## Li(100)/MgAg(100)
r²SCAN+rVV10 results
separation work: 1.75 J m-2
shortest nearest-neighbour distance across the interface: 2.65 angstrom
work function difference (film minus the substrate): -1.20 eV

## R-3m CuInO2(11-20) on P42/mnm SnO2(110), fit 2
r²SCAN+rVV10 results
separation work: 1.55 J m-2
shortest nearest-neighbour distance across the interface: 2.08 angstrom
interface dipole potential step ΔV: -1.18 eV

## rhombohedral LiCoO2(10-14)/cubic GaAs(100)
r²SCAN+rVV10 results
separation work: 1.09 J m-2
shortest nearest-neighbour distance across the interface: 1.93 angstrom
interface dipole potential step ΔV: -0.646 eV

## P-3m1 PtTe2(0001) on C2/c NdNbO4(010)
r²SCAN+rVV10 results
remark: this method failed a lab check: work of separation
separation work: 0.408 J m-2

## ZrGe(110)/FePt(001)
r²SCAN+rVV10 results
separation work: 3.46 J m-2
shortest nearest-neighbour distance across the interface: 2.45 angstrom
work function difference (film minus the substrate): -0.811 eV

## Pm-3m HoHg(110) on P21/m NbSe3(10-1)
r²SCAN+rVV10 results
separation work: 1.61 J m-2
shortest nearest-neighbour distance across the interface: 2.64 angstrom
work function difference (film minus the substrate): -0.937 eV

## La<sub>2</sub>BiO<sub>2</sub>(101)/Ag<sub>3</sub>Sn(001), fit 2
r²SCAN+rVV10 results
separation work: 1.02 J m-2
shortest nearest-neighbour distance across the interface: 2.22 angstrom
work function difference (film minus the substrate): -1.96 eV

## In(101)/MnPd(001), fit 2
r²SCAN+rVV10 results
separation work: 2.66 J m-2
shortest nearest-neighbour distance across the interface: 2.69 angstrom
work function difference (film minus the substrate): -0.597 eV

## Pt(100)/Ba<sub>2</sub>PdF<sub>6</sub>(100)
r²SCAN+rVV10 results
remark: this method failed a lab check: work of separation
separation work: 0.822 J m-2

## LaTaO<sub>4</sub>(001)/CoF<sub>2</sub>(100), fit 2
r²SCAN+rVV10 results
separation work: 1.56 J m-2
shortest nearest-neighbour distance across the interface: 1.94 angstrom
interface dipole potential step ΔV: -2.34 eV

## V<sub>6</sub>Si<sub>5</sub>(110)/TiN(100)
r²SCAN+rVV10 results
separation work: 2.14 J m-2
shortest nearest-neighbour distance across the interface: 1.87 angstrom
work function difference (film minus the substrate): 2.12 eV

## HoTe(100)/TiN(100)
r²SCAN+rVV10 results
separation work: 1.04 J m-2
shortest nearest-neighbour distance across the interface: 2.36 angstrom
work function difference (film minus the substrate): 0.619 eV